Calculations on the etch step SF6(g) → 3 F (each on 1 Si) + SF3 (near the surface, with no covalent bond to it), where the SF3 is held as a cation (SF6 breaking its S-F bond) on adsorbate-free CoSi2(111) slab with a Si–Co–Si surface trilayer (1.10 nm² cell) with r²SCAN+rVV10 yield a fluorine-sulfur distance in the transition-state geometry, for the bond that breaks of 1.85 Å and a lower bound on the imaginary frequency of the transition state of 455 cm^-1.